First-principles data

| Compound | Space group | Case | Theory | Result | experiment |
|---|---|---|---|---|---|
| LaAuAl | Imm2 | wavelength: 633, thickness: 10 | r2SCAN | least plasma energy over polarisations 2.67 eV; reflectance at 633 nm 51 %; plasmonic quality −ε1/ε2 at 633 nm 0.00; lightness L* 77; redness a* -1; yellowness b* -1 | - |
| PtIn2I8 | C2/m | - | r2SCAN+rVV10 | volume 41.6 Å³/atom | - |
| K2PtF6 | P-3m1 | - | HSE06 | computed band gap 4.86 eV | - |
| NaW2O6 | P4/mmm | compare: elements | PBE | band gap in PBE 0.00 eV | - |
| K3LaBi2 | I-42d | - | r2SCAN+rVV10 | computed least direct gap 1.22 eV | - |
| Ga2Te3 | Imm2 | - | r2SCAN+rVV10 | energy of formation -0.37 eV/atom | Ga2Te3 (α, F-43m): formation enthalpy = -239 kJ/mol |
| Lu7Au2Te2 | Imm2 | - | PBE | net moment 0.00 μB/atom | - |
| MnReO2Cl4 | I4/m | - | r2SCAN+rVV10 | net moment 0.00 μB/atom | - |